Calculated properties

ZnMgSe2 (P6_3mc, #186) by AM05 (remark: without LO-TO splitting) → highest optical phonon frequency at Γ 324 cm⁻¹